First-principles data

With rev-vdW-DF2, we obtain for the band of the symmetric Si-C stretch of CH3 bonded to Si (one mode per cell) at the reacting site after the step Si-H* + SiMe3(NMe2) → Si-SiMe3* + HNMe2 on Si(110):H with one H on every atop site (1.3 nm² supercell) (remark: not checked against measurements; the product may have lower forms) an out-of-plane IR intensity per cell of 6.5 km/mol.
Calculations on the band of the antisymmetric deformation of CH3 bonded to Si (6 modes per cell) at the reacting site after the step O-H* + SiMe3Cl → O-SiMe3* + HCl on hydroxylated α-Al2O3(0001) (15.3 bridging OH/nm²) (1.4 nm² supercell) with DFT-PBEsol (remark: not checked against measurements; the product may have lower forms; rough, from few k-points) yield an I_IR per cell (in-plane, x + y) of 5.9 km/mol.